First-principles data

When a surface Al atom (bonded to 3 O, and to C of the adsorbate; 0.7 Å above the adsorbate-free surface's top heavy atom) beside reacted SiMe3(OH) (split into C2H7OSi (on Al and O) and CH3 (on Al)) on bare, unpassivated (0001) surface of the α polymorph of Al2O3 (adsorbed at an areal density of 0.73/nm²) is calculated with PBEsol ΔSCF on r2SCAN+rVV10 geometries (remark: its lab check passed, but had no case like this; other products may be lower), the Al 2p3/2 relative binding energy (substrate line set to zero) is -0.55 eV.